Compound  Space group  Case  Method  Remark  Result
In2Al3P3As2  Cm  -  PET-OMAD-S (machine-learned potential)  -  average volume per atom 23.2 Å³/atom
KScRu2O6  Imm2  (100) surface, 8.4 Å film  DFT (PBEsol)  doubtful  surface energy γ 1.15 J m-2
BaSrZnSeO6  F-43m  -  BEEF-vdW  -  computed bandgap energy 0.00 eV
ScMo₂Al₄ intermetallic  I4/mmm  (101) facet, 8.2 Å slab  DFT-LDA  -  DOS near EF (about ±0.2 eV) 0.666 states/eV per atom